Simulation summary

According to transition-state theory on rev-vdW-DF2//r2SCAN+rVV10 (no better than guessing on published processes), the initial uptake of MoCl5 after the inhibitor acetylacetone (enol) (100 Pa; a layer with a one-molecule gap in each cell wherever it stays) on bare Pt(111) versus amorphous SiO2 with 4.1 OH per nm² (precursor at 10 Pa) (remark: this method missed its lab check on sticking probabilities; first steps on ideal surfaces, not a film's selectivity; one patch of a glass that a learned potential made; the slab has a lower form; this approach missed its lab check on selectivity; uptake on Pt(111) may be too high; uptake on SiO2 may be too low) has a log10 uptake rate on Pt(111) minus log10 uptake rate on SiO$_2$ at 250 °C of 2.0.